First-principles data

crystal, space group, system, theory, remark, result
CH4 adsorbed on the (10-10) face of β-Si3N4 carrying 4.5 × 10¹⁴ cm⁻² NH2 and 4.5 × 10¹⁴ cm⁻² NH, -, "not dissociated, surface concentration 0.76E14 cm-2", HSE06-D3//r2SCAN+rVV10, not checked against measurements, E_ads (negative for stable adsorption) -0.23 eV
monoclinic ZrO2, -, "N-N pair (NO–NO), charge +2, spin 1, on the O site with 3 Zr at a mean 2.09 Å and the O site with 3 Zr at a mean 2.09 Å, about C1 symmetry, nucleus: Zr with 6 O at 2.08 to 2.26 Å and 1 N at 2.29 Å, 3.04 Å from the atom with the most spin", DD-PBE0 on HSE06 geometries, the ground state is unsure; the isotropic part is numerically unsure by about 3 MHz; the isotropic part lacks core polarization, isotropic hyperfine parameter a for zirconium-91 -22.4 MHz
Ni diffusion along the [1-100] symmetric tilt boundary with a (11-24) boundary plane in hcp Ru, -, -, RPBE, the same calculation in r2SCAN missed its lab check, "ΔE_seg (reference: most stable solute site in bulk Ru, negative = segregation favored) -0.34 eV"
a-InGaZnO4 cooled at a rate of 270 × 10¹² K/s, -, "Ga atom (bonded to 4 O; 3.48 Å from the defect) at an O vacancy with one H 4.0 Å away (charge -1; as H on metal; the missing O was bonded to 2 In and 1 Ga; the metals nearest to the vacant site are Zn at 1.7 Å, In at 2.0 Å, In at 2.5 Å, Zn at 3.0 Å and Ga at 3.5 Å)", r²SCAN, "not checked against measurements; a learned potential made the glass; it may ionize in a larger cell; metals trap two of the electrons, and in HSE06 such forms are almost never as stable as charge +1; without the cell's charged background, about 0.2 eV higher per unit of positive charge; with the core hole its sign may differ", "Ga 1s binding energy shift without final-state effects, relative to the Ga average in the defect-free film -0.04 eV; initial-state chemical shift of the Ga 1s XPS binding energy from the same atom's defect-free value -0.04 eV"
amorphous InGaZnO_x (In/Ga/Zn molar ratio 4/1/1), -, "O atom (bonded to 3 In and 1 Zn at 2.04 to 2.38 Å), defect-free quenched configuration #6", r²SCAN, such values missed their lab check; a learned potential made the glass, ¹⁷O NMR quadrupolar coupling parameter C_Q -1.54 MHz; quadrupolar asymmetry parameter η_Q 0.57
baddeleyite-type HfO2, -, "Tc on the Hf site, charge +1, spin 1, about C1 symmetry, nucleus: O with 1 Tc at 1.99 Å and 2 Hf at 2.09 Å, 1.99 Å from the atom with the most spin", HSE, -, ¹⁷O principal hyperfine coupling constant (smallest in magnitude) -1.43 MHz; oxygen-17 hyperfine interaction tensor eigenvalue with the middle absolute value 2.50 MHz; principal component of A(¹⁷O) with the largest absolute value -8.66 MHz; core-polarisation term of the isotropic ¹⁷O HFCC 1.47 MHz
clean Si0.5Ge0.5(100)-p(2×2) with buckled dimers, -, "C atom (in C4H10AlO; bonded to 3 H and Al) of reacted AlMe2(OiPr) (split into C4H10AlO (on Ge and Si) and CH3 (on Si)), at a coverage of 0.82/nm²", r2SCAN ΔSCF on r2SCAN+rVV10 geometries, "its lab check passed, but had no case like this; one random arrangement of the alloy; other products may be lower", "E_B(C 1s) (adsorbate-free surface E_vac = 0, calibrated to one experimental line) 288.87 eV"
adsorbate-free anatase TiO2(101), -, "reaction SiH2Cl2 → SiH2Cl* + Cl* (dissociative adsorption), 1.16 nm² supercell", r2SCAN+rVV10, -, calculated thin-slab E_g including surface states prior to reaction 2.89 eV
"tetragonal (P42/nmc) Hf0.5Zr0.5O2 with Sr on 3.12% of the cation sites, compensating vacancies on 1.56% of the O sites and uncompensated vacancies on 1.56% of the O sites", -, "stress-free, one quasi-random Zr16Hf15SrO62 cell", HSE, "not checked against measurements; the tetragonal cell is distorted, and is tetragonal only on average", "shortest axis of the pseudocubic unit cell 5.096 angstrom; pseudocubic lattice parameter b_pc, with a_pc ≤ b_pc ≤ c_pc 5.098 angstrom; largest pseudocubic lattice parameter 5.175 angstrom"
amorphous SiO2 (low density), -, "reaction Si-O + HCl → Si-Cl + H-O of one molecule with one Si-O bond, for cleavage of one 1.62 Å bond selected for a low transition-state energy, where the attacked Si has 4 O neighbors and the departing O has 2 Si neighbors, with an Si–O–Si angle of 123°", r2SCAN+rVV10, this method missed its lab check on reaction energies; the glass is a bond-switching model; the attacked bond doesn't fully break, free energy change of the reaction at 25 °C with every gaseous species at 1 bar 1.03 eV; free energy change of the reaction at 400 °C with every gaseous species at 1 bar 1.60 eV; free energy change of the reaction at 900 °C with every gaseous species at 1 bar 2.32 eV
SiC, P63mc, "Si-site N at the Si-core 90° partial (Shockley type, basal plane), 4H polytype, Burgers vector 1/3⟨1-100⟩, line along ⟨11-20⟩, glide plane (0001), core structure: glide set, with the single-period reconstruction, one defect per 12.3 Å of line", r²SCAN, "this method missed its lab check in Si; the clean core has a lower form, which was corrected for", "E_b to the dislocation (E_b > 0 attractive), E_F − E_VBM = 0.51 eV 2.92 eV; E_b to the dislocation (E_b > 0 attractive), E_F − E_VBM = 2.07 eV 3.78 eV"
H3PO4-mediated hydrolytic cleavage of the Si–Si bond of the silicon model cluster Si(SiH3)3-SiH3 in water, -, "3 additional explicit water molecules, 1 M etchant, associative mechanism", ωB97M-V/C-PCM//B3LYP-D4, this method missed its lab check; the change with temperature is unreliable, common logarithm of the transition-state theory (TST) rate per bond per second in 1 molar etchant at 80 °C -16.6; common logarithm of the transition-state theory (TST) rate per bond per second in 1 molar etchant at 160 °C -12.9
m-HfO2 (space group P21/c) with substitutional La at 12.5% of cation sites and F at 6.25% of anion sites, -, "stress-free, Hf28La4O60F4 SQS supercell, one configuration", r2SCAN+rVV10, -, mean Born dynamical charge of La 4.31 e; mean Born dynamical charge of Hf 5.08 e; mean Born dynamical charge of O -2.56 e; mean Born dynamical charge of F -1.54 e
amorphous In-Ga-Zn oxide (In:Ga:Zn = 3:1:1), -, "O atom (neighbours Ga at 1.86 Å (which has 4 O), Ga at 1.91 Å (3 O), In at 2.07 Å (5 O); 2.64 Å from the defect) at an O vacancy with one H 2.4 Å away (charge 0; as H on metal; the missing O was bonded to 3 In and 1 Ga; the metals nearest to the vacant site are Ga at 1.6 Å, In at 2.3 Å, In at 2.5 Å, In at 3.6 Å and Ga at 3.8 Å)", r²SCAN, not checked against measurements; a learned potential made the glass; it may ionize in a larger cell; this form is never the stable one in HSE06, ¹⁷O isotropic hyperfine coupling constant -130 MHz; principal ¹⁷O hyperfine coupling constant of smallest magnitude -121 MHz; oxygen-17 principal hyperfine parameter A of intermediate magnitude -121 MHz; largest-magnitude ¹⁷O A-tensor principal component -150 MHz
"initially bare Pd(111), after adsorbing 7.6 F per nm²", -, 0.79 nm² cell, r2SCAN+rVV10, "a rebuilt layer, which a real surface needn't reach; its electronic state is in doubt; r2SCAN+rVV10's magnetism here may be an artefact", "n_bb,broken per simulation cell 5"
MgO, -, "N-N pair (NO–NO), ground-state configuration in each charge state", DD-r2SCAN, not checked against measurements, "relaxation volume of the defect with charge -1, electron chemical potential at the VBM 7.1 Å³; relaxation volume for q = -1, E_F at the CBM -3.2 Å³"